DD-PBE0 predicts that orthorhombic BaSrRhH5 (Imm2) (+1.2% uniaxial strain along [100]) has a calculated minimum direct band gap of 1.179 eV.